Simulation summary

RbSn3Sb3 (rubidium tin antimonide) in Pnma, No. 62, temperature: 900, bands: hse06; Boltzmann transport with scattering in proportion to the density of states (r²SCAN's bands fitted to HSE06's, with spin-orbit coupling); undoped Seebeck coefficient at 900 K (scattering rate proportional to the DOS): -180 uV/K